Compound, Symmetry, Case, Method, Remark, Result
HfTaS2Se2, P-3m1, -, r2SCAN+SOC, -, density of electronic states g(E) within roughly 0.2 eV on either side of the Fermi level 0.417 states/eV per atom
Pt5Al, Cmmm, -, PET-OMat-S (machine-learned potential), -, lowest q = 0 optical phonon frequency ν_opt (minus sign if imaginary) 82.25 cm^-1
RuRhFe2P4, Pm, -, MACE-MPA-0 (machine-learned potential), without LO-TO splitting, ω_max(Γ) 404 cm^-1
CBr3F, Pnma, P = 6 GPa, GLLB-SC, doubtful, hole effective mass m_h* harmonically averaged over directions 1.543 mₑ